Q: What does HSE06 give for SrCuMgGaS4 [P31]?
A: The calculated E$_{g}$^dir is 3.16 eV.